Computed values

Within BEEF-vdW, on RPBE's structures, the (100) surface of Fe5Ga2Al in I4/mmm is found to have a BEEF-vdW adsorption energy of COOH of -0.93 eV, a BEEF-vdW adsorption energy difference (COOH minus HCOO) of 0.47 eV and a BEEF-vdW adsorption energy of HCOO of -1.39 eV. Within BEEF-vdW, on RPBE's structures, the (010) face of gold arsenide Au2As3 in C2/m (slab: large) is found to have a BEEF-vdW adsorption energy of COOH of -0.44 eV, a BEEF-vdW adsorption energy of HCOO of -0.54 eV and a BEEF-vdW adsorption energy difference (COOH minus HCOO) of 0.11 eV.